Computed values

When the initial uptake of MoCl5 after the inhibitor aniline (100 Pa; a layer with a one-molecule gap in each cell wherever it stays) on natively oxidized Cu (modeled by Cu2O(100), 5.6 μ-OH/nm²) vs amorphous SiO2 (4.1 OH/nm²) (precursor gas at 10 Pa) is calculated with transition-state theory on optB88-vdW//r2SCAN+rVV10 (no better than guessing on published processes) (remark: r2SCAN+rVV10 missed its lab check on sticking probabilities; first steps on ideal surfaces, not a film's selectivity; one patch of a glass that a learned potential made; the limits are for a further step that takes 1 s or no time; the slab has a lower form; this approach missed its lab check on selectivity; uptake on SiO2 may be too low; uptake on oxidised Cu is rough), the lower bound of log10 of the oxidized-Cu-to-SiO2 uptake-rate ratio at 400 °C is -0.7 and the upper limit of log10 of the uptake rate on oxidized Cu over that on SiO2 at 400 °C is 0.4.